DFT-r2SCAN predicts that a free-standing wire, 0.64 nm across and running along [110], of ScAl in Pm-3m (wire stoichiometry Al4Sc4, 8 atoms in the 1D unit cell) (remark: magnetic here, unlike the bulk, perhaps spuriously; another spin state competes) has a density of states at the Fermi level of 0.626 states/(eV atom).

r2SCAN ΔSCF predicts that an In atom (with a share of the trapped electrons; neighbours O at 2.09, 2.14, 2.31 and 2.47 Å; nearest metal Ga at 2.91 Å; 2.96 Å from the defect) at interstitial H (charge -1; as a hydroxyl; nearest metals Ga at 2.4 Å, In at 2.4 Å, Ga at 2.5 Å, Zn at 2.6 Å and Ga at 2.7 Å) in amorphous mixed oxide of indium, gallium and zinc in the atomic proportions 1:4:1 (remark: not checked against measurements; a learned potential made the glass; metals trap two of the electrons, and in HSE06 such forms are almost never as stable as charge +1; without the cell's charged background, about 0.2 eV higher per unit of positive charge) has an In 3d core-level shift (CLS) from the mean In binding energy in the pristine film of -0.33 eV.

harmonic transition-state theory on rev-vdW-DF2 predicts that the reaction CH3OH* → CH2OH* + H* on Mo(321) precovered with 6.3 Br per nm² (1.11 nm² cell) (remark: this method missed its lab check on clean surfaces' barriers; the layer rearranges into a higher form than its reference, and a lower one may exist; any barrier to entering the layer is left out) has a log10(sr) at 300 °C, with sr the reactive sticking coefficient without blocking by the layer of -6.1.

rev-vdW-DF2 predicts that the surface reaction CH3CH2OH(ads) → CH3CH2O(ads) + H(ads) on Rh(111) precovered with 1.9 ethylcyclopentadienyl groups per nm² (simulation cell of 1.57 nm² in the surface plane) (remark: this method missed its lab check on clean surfaces' barriers) has a transition-state energy relative to the adsorbed reactant of 0.61 eV and a reverse activation energy relative to the separately adsorbed products of 0.78 eV.

HSE06-D3(BJ)//r2SCAN+rVV10 gives the etch step (*N)2SiF2 + ClF3(g) → (*N)SiF3 + *N(ClF2) (ClF3 breaking the Si-N back bond; once the site has reacted with 1 HF) on F/NH-terminated a-Si3N4 (4.3 F/nm², 4.3 NH/nm²) (attack on the 1.72 Å bond of the Si with pre-reaction bonds to F (1.58, 1.58 Å) and N (1.72, 1.74 Å), in a cell of 1.16 nm²) (remark: its edge-sharing tetrahedra may be unusually reactive; one patch of a glass that a learned potential made; one site of one small amorphous model; the surface is metastable, as it has a lower form) a computed HOMO–LUMO gap of the thin slab with the reaction products adsorbed, including surface states of 4.36 eV.

DFT-r2SCAN gives the Ta(Ga) defect in CuAu-I ordered In0.5Ga0.5As in P-4m2 (atomically ordered alloy, global-minimum geometry for each charge state q) (remark: not checked against measurements) a relaxation volume of the defect with charge +1, electron chemical potential at the VBM of 8.3 Å³, a V_rel (q = +1, EF = CBM) of 23.6 Å³, a biaxial strain coefficient of the formation energy ((001) plane, tensile strain positive) in charge state +1, Fermi energy at the valence-band maximum of -91 meV/% and a strain derivative of the defect formation energy, dE_f/dε, for uniaxial tensile stress along [100] (tetragonal cell axes), q = +1, EF at the VBM of -45 meV/%.

r2SCAN+rVV10 predicts that the band of the O-H stretch of OH bonded to Hf and Si (one mode per cell) at the reacting site after the step Hf-O-H* + Hf(NMe2)4 → Hf-O-Hf(NMe2)3* + HNMe2 (earlier: HfCl4 binds at O-H and loses Cl as HCl, then H2O replaces the grafted group's Cl with OH, releasing HCl (three times)) on α-cristobalite SiO2(101) with 4.9 single silanols per nm² (1.6 nm² cell) (remark: not checked against measurements; the product may have lower forms) has an IR intensity per cell with the field normal to the surface of 17 km/mol.

r2SCAN-D4/SMD//B3LYP-D4 predicts that water attack on the SiN_x model cluster Si(OH)3-NHSiH3 in the aqueous phase with rupture of the Si–N bond (4 additional explicit water molecules, pure water, associative pathway, not the lowest one found) (remark: this method missed its lab check; ωB97M-V's Si-N barriers are far below those from measured etch rates) has an activation free energy at 25 °C (largest rise from the reactants or any earlier minimum) of 73.5 kJ/mol.